Formula, Case, Functional, Remark, log10 uptake-rate selectivity of hydroxylated Si over SiO2 at 150 °C, log10 uptake-rate selectivity of hydroxylated Si over SiO2 at 250 °C, log10 uptake-rate selectivity of hydroxylated Si over SiO2 at 350 °C
"partially OH-terminated Si(100)-(2×1) (one OH plus one H per dimer, every OH on the same side of the row) relative to amorphous SiO2 with 4.1 OH per nm²", "initial uptake of methoxo(methyl)bis(methylcyclopentadienyl)hafnium with no inhibitor, precursor at 10 Pa", transition-state theory on r2SCAN+rVV10 (no better than guessing on published processes), "this method missed its lab check on sticking probabilities; first steps on ideal surfaces, not a film's selectivity; one patch of a glass that a learned potential made; the reference surface relaxed to a lower form; the slab has a lower form; this approach missed its lab check on selectivity", -2.3, -2.7, -2.5